Computed values

With HSE06 hybrid DFT, we obtain for substitutional strontium on the gallium site in cubic Ga₇AlAs₈ in F4̄3m, No. 216 (site 24g of an ordered alloy, 4 As neighbours, ⟨d⟩ = 2.46 Å) (remark: this charge state isn't settled) a d_min(Sr–As), q = +1 of 2.83 Å and a Δr(Sr) from the lattice site, q = +1 of 1.04 Å.
Calculations on substitutional strontium on the gallium site in luzonite-type Ga₃AlAs₄ (chemically ordered alloy) with r2SCAN meta-GGA yield a d_min(Sr–As), q = 0 of 2.85 Å, a Δr(Sr) from the lattice site, q = 0 of 0.52 Å, a d_min(Sr–As), q = -1 of 2.85 Å and a Δr(Sr) from the lattice site, q = -1 of 0.59 Å.